{"formula": "first transition state (TS1) for HF2⁻ attack on Ti(OH)F2-OTi(OH)3 (a cluster representing TiO2) leading to Ti–O bond rupture in water", "case": "3 further explicit waters, etchant at 1 mol/L, a path on which the metal first binds the new group; at this point: Ti-F forms and H transfer", "xc": "B3LYP-D4/C-PCM", "Ti-O bond distance (bond to the leaving group) [Å]": 1.769, "magnitude of the unstable-mode frequency [1/cm]": 59, "d(Ti–F) of the forming bond [Å]": 2.999, "bond angle between the attacking and departing groups [°]": 72}
{"formula": "h-BN", "sg": "P63/mmc, hexagonal", "case": "Mg–Si defect pair (Mg(B)–Si(B)), at the measured lattice, charge +1, spin 1/2, about C1 symmetry, nucleus: N with 3 B at 1.43 to 1.45 Å, 2.39 Å from the atom with the most spin", "xc": "HSE06 hybrid DFT", "a_iso(¹⁴N) [MHz]": 8.50, "dipolar hyperfine coupling T of ¹⁴N (A∥ = A_iso + 2T) [MHz]": 2.68, "¹⁴N nuclear quadrupole coupling constant [MHz]": 0.22, "asymmetry parameter of the electric-field-gradient (EFG) tensor": 0.75, "site spin magnetisation (Voronoi-cell integration) [electrons]": 0.043, "s-projected spin magnetization within the atom's PAW sphere [electrons]": 0.004}
{"formula": "amorphous InZnO_x (In/Zn = 2/1)", "case": "In atom (bonded to 6 O; 3.34 Å from the defect) at an O vacancy holding one H (charge -1; as H on metal; the missing O was bonded to 2 In and 2 Zn; nearest metals Zn at 1.8 Å, In at 1.8 Å, Zn at 2.3 Å, In at 2.3 Å and Zn at 3.3 Å)", "xc": "HSE06 on r2SCAN geometries", "remark": "such values missed their lab check, which had only other elements; a learned potential made the glass; the structure isn't a minimum in HSE06; it may ionize in a larger cell; metals trap two of the electrons, and in HSE06 such forms are almost never as stable as charge +1", "¹¹⁵In quadrupolar coupling constant C_Q [MHz]": -320}
{"formula": "ordered Mg0.5Zn0.5Se", "sg": "P-4m2, tetragonal", "case": "Pt incorporated on the Mg sublattice (Pt(Mg)), an ordered alloy", "xc": "r2SCAN+rVV10 with HSE06 band edges", "remark": "a charge may not be stable", "max. stable charge state q [e]": 2}